First-principles data

With HSE06, we obtain for Ti at the W position (Ti_W) in Mo2W2Ta in R-3m (substitution level 1/14) a substitution energy of -0.19 eV.